We ran AM05 on Al2LaPtGa in I4mm, tetragonal and found that its density of states within about 0.2 eV of the Fermi level is 0.488 states/eV per atom. When ZrAu2 in I4/mmm, tetragonal is calculated with WC, the density of states within about 0.2 eV of the Fermi level is 0.568 states/eV per atom and the mean Fermi velocity is 2.504 10⁵ m/s. We ran vdW-DF2 on tantalum(IV) sulfide in R-3m, rhombohedral and found that its density of states within about 0.2 eV of the Fermi level is 0.650 states/eV per atom and its mean Fermi velocity is 4.289 10⁵ m/s. We ran DFT-PBEsol on Co2IrSi3 in P4/mmm (on the lattice of Ru2IrSi3) and found that its density of states within about 0.2 eV of the Fermi level is 0.817 states/eV per atom, its spin polarisation near the Fermi level is -21.76 % and its largest spin moment on one atom is 0.136 μB. When Ti2GaGe3 in Amm2 (+2.4% biaxial strain in the (001) plane, other dimensions held) is calculated with HSEsol (remark: doubtful: the k-mesh, or the interpolation on it, may be too coarse), the density of states within about 0.2 eV of the Fermi level is 0.253 states/eV per atom. When VWCN in P3m1, trigonal (+1.6% [11-20] uniaxial strain, lateral dimensions fixed) is calculated with DFT-HSE06, the density of states within about 0.2 eV of the Fermi level is 0.086 states/eV per atom. We ran optB88-vdW on Ti3Cu in I4/mmm, tetragonal and found that its density of states within about 0.2 eV of the Fermi level is 1.447 states/eV per atom and its mean Fermi velocity is 1.855 10⁵ m/s. When CuAl2Se4 in P-42m is calculated with LAK, the density of states within about 0.2 eV of the Fermi level is 0.597 states/eV per atom.